{"formula": "HfZr5C6", "sg": "C2/m", "case": "interstitial Li", "xc": "DFT-r2SCAN", "binding energy (BE) of one additional Li atom [eV]": -3.14, "voltage on addition of one Li atom [V]": -3.14, "relaxation volume of one Li interstitial [Å^3]": 7.7, "M_tot(host cell + one Li atom) − M_tot(host cell) [μB]": 0.00}
{"formula": "Ba8In8O19", "sg": "Cm", "xc": "DFT-r2SCAN", "theoretical density [g cm⁻³]": 6.34, "decomposition energy (negative if stable) [meV/atom]": 15, "cohesive energy (E_coh) [eV per atom]": 4.84}